Calculated properties

bare (110)-oriented molybdenum surface, surface Mo atom (bonded to 10 Mo, and to 2 C and Hf of the adsorbate; 0.3 Å above the adsorbate-free surface's top heavy atom) beside intact adsorbed HfCp(NMe2)3, adsorbed at a surface density of 0.89 × 10¹⁴ per cm² | r2SCAN+rVV10 (remark: partly dissociated, with a bond stretched by over 18%) | minimum bond distance r_min(Mo–Mo) 2.73 Å | longest Mo-Mo bond distance 3.30 Å | distance from Mo to the nearest C atom of the adsorbate 2.15 Å | longest Mo–C bond length to the adsorbate 2.51 Å | molybdenum–hafnium bond distance to the adsorbate 3.23 Å